First-principles data

- MnGe in P213: LDA magnetic moment 1.00 μ_B/atom; vs experiment: saturation moment per atom = 0.95 μB (B20, in a saturating field, 5 K, approximate; field-induced technical saturation above about 13 T, helimagnet, magnetization curves)
- PtCo₂PdNi₄ in Pmmm, +0.5% strain applied along the [100] axis: r2SCAN (remark: doubtful: the cells may be in different spin or electronic states, so their differences needn't come from the stated change) magnetic moment 0.97 μ_B/atom